DFT-PBEsol predicts that Co₅Ge₂Si₃ (P4/mmm, tetragonal) (4 GPa) has an a of 2.733 Å, a cell length c of 14.52 Å, a density of 8.028 g cm⁻³, an average nearest-neighbour interatomic distance of 2.384 Å, a min. Co–1NN distance of 2.331 Å and a maximum first-shell Co–neighbour separation r_max of 2.733 Å.